Calculated properties

| Crystal | Method | Remark | Activation energy E<sub>a</sub> (reference: reactants adsorbed separately) [eV] |
|---|---|---|---|
| IrF* + H* → Ir* + HF* on IrAl(110) (mixed Al/Ir termination) | r2SCAN+rVV10//rev-vdW-DF2 | the same calculation in rev-vdW-DF2 missed its lab check; the saddle is only one stage's, and another may be higher; DFT didn't follow the whole path | 1.51 |
| the reaction MoNCl* + H* → MoN* + HCl* on Mo/N-terminated β-Mo2N(001) | r2SCAN+rVV10//rev-vdW-DF2 | the same calculation in rev-vdW-DF2 missed its lab check; probably too high; only an estimate, as no saddle converged | 4.39 |
| reaction Rh(CH2CHCHCH2)(Cp)* + O* → Rh(CH2CHCHCH)(Cp)* + OH* on Rh(111) | optB88-vdW//rev-vdW-DF2 | the same calculation in rev-vdW-DF2 missed its lab check | 1.57 |
| the reaction Mo(OH)* + H* → Mo* + H2O* on Mo(111) | r2SCAN+rVV10//rev-vdW-DF2 | the same calculation in rev-vdW-DF2 missed its lab check; the saddle is only one stage's, and another may be higher; DFT didn't follow the whole path | 2.03 |
| the reaction MoO(OH)Br2* + H* → MoOBr2* + H2O* on Si-terminated Mo3Si(110) | rev-vdW-DF2 | this method missed its lab check | 1.58 |
| reaction of adsorbed IrCl₃ with adsorbed Si(CH₃)₃ to form adsorbed IrCl₂ and SiCl(CH₃)₃ on Ir(111) | optB88-vdW//rev-vdW-DF2 | the same calculation in rev-vdW-DF2 missed its lab check | 1.44 |
| Al(CH<sub>3</sub>)<sub>3</sub>F* + TiF<sub>3</sub>* → Al(CH<sub>3</sub>)<sub>2</sub>F* + Ti(CH<sub>3</sub>)F<sub>3</sub>* step on the (110) surface of Al<sub>3</sub>Ti with Al termination | r2SCAN+rVV10//rev-vdW-DF2 | the same calculation in rev-vdW-DF2 missed its lab check; may include the slab's own magnetism | 0.26 |
| surface step CH<sub>2</sub>ICHO* + O* → CH<sub>2</sub>ICO* + OH* on the (0001) face of ruthenium | optB88-vdW//rev-vdW-DF2 | the same calculation in rev-vdW-DF2 missed its lab check; only an estimate, as no saddle converged; a reactant or product has no intact minimum | 1.04 |
| step SiH<sub>4</sub>* + Cl* → SiH<sub>3</sub>* + HCl* on NiSi<sub>2</sub>(111) with Si termination | RPBE//rev-vdW-DF2 | only an estimate, as no saddle converged | 1.56 |
| reaction Ti(N(CH3)2)2Cl2* + SiCl3* → Ti(N(CH3)2)2Cl* + SiCl4* on Si-terminated C54-TiSi2(111) | rev-vdW-DF2 | this method missed its lab check; further bonds break past the saddle | 1.58 |
| the reaction Al(CH3)* + H* → Al* + CH4* on W(110) | optB88-vdW//rev-vdW-DF2 | the same calculation in rev-vdW-DF2 missed its lab check | 2.00 |
| the reaction CH2CC* + O* → CHCC* + OH* on Ni(111) | optB88-vdW//rev-vdW-DF2 | the same calculation in rev-vdW-DF2 missed its lab check | 1.37 |
| the reaction AlH2* + CuCl* → AlH2Cl* + Cu* on Cu(111) | optB88-vdW//rev-vdW-DF2 | the same calculation in rev-vdW-DF2 missed its lab check; the saddle is only one stage's, and another may be higher; a lower minimum lies just before the saddle; DFT didn't follow the whole path; the top lies below the separated reactants or products | -0.11 |
| the reaction Al(CH3)3* + TaCl5* → Al(CH3)3Cl* + TaCl4* on Al-terminated Al3Ta(110) | r2SCAN+rVV10//rev-vdW-DF2 | the same calculation in rev-vdW-DF2 missed its lab check; further bonds break past the saddle | 0.63 |
| the reaction MoI4* + Si* → MoI3* + SiI* on Si-terminated tetragonal MoSi2(112) | optB88-vdW//rev-vdW-DF2 | the same calculation in rev-vdW-DF2 missed its lab check; a lower path, on which other bonds change too, may exist | 0.90 |
| the reaction Ta(NH)I4* + H* → Ta(NH)I3* + HI* on N-terminated ε-TaN(10-11) | RPBE//rev-vdW-DF2 | a much lower path may exist; a reactant or product has no intact minimum | 2.84 |